Computed values

- ZnCd<sub>3</sub>S<sub>4</sub> [P-43m]: HSE06@PBE calculated band gap E<sub>g</sub> 2.29 eV
- In<sub>2</sub>Ga<sub>4</sub>SeS<sub>5</sub> [Cm], 2D sheet, 1 monolayer: PBEsol+D3(BJ) calculated band gap E<sub>g</sub> 1.80 eV